Calculated properties

Fr3VOF5 in No. 107 was studied in r2SCAN+U, where its electron density of states mass equals 4.2 m_e, its effective density of conduction states at 300 K equals 2.2e+20 per cm³, its distance to the next conduction band of its spin equals 0.02 eV, its distance to the conduction bottom of the other spin equals 0.74 eV, its hole density of states mass equals 21 m_e and its effective density of valence states at 300 K equals 2.5e+21 per cm³. Rb2HgPb in No. 63 was studied in r2SCAN, where its electron density of states mass equals 0.77 m_e, its effective density of conduction states at 300 K equals 1.7e+19 per cm³, its distance to the next conduction band equals 0.23 eV, its hole mass equals 0.95 m_e, its hole density of states mass equals 1.2 m_e and its effective density of valence states at 300 K equals 3.4e+19 per cm³.